| crystal | case | method | remark | result |
|---|---|---|---|---|
| alpha-cristobalite SiO2 (101) surface carrying 4.9 × 10¹⁴ single silanols/cm² | band of the bend of CH bonded to two C and Hf (mixed with the C-C stretch of CH bonded to two C and Hf; the highest in wavenumber of 6 such; 4 modes per cell) at the reacting site after the step O-H* + HfCp2Me2 → O-Hf(C5H5)2Me* + CH4, computational cell 1.6 nm² in area | DFT (PBEsol) | such values missed their lab check in r2SCAN+rVV10; the product may have lower forms | intensity-weighted average harmonic wavenumber 1427 cm-1 |
| bare Cu(111) | band of the Ru-O stretch of O bonded to Ru (one mode per cell) at the reacting site after the step RuO4 → RuO3* + O*, 0.9 nm² cell | rev-vdW-DF2 | the product may have lower forms | mean bond distance of the stretching bonds 1.675 angstrom |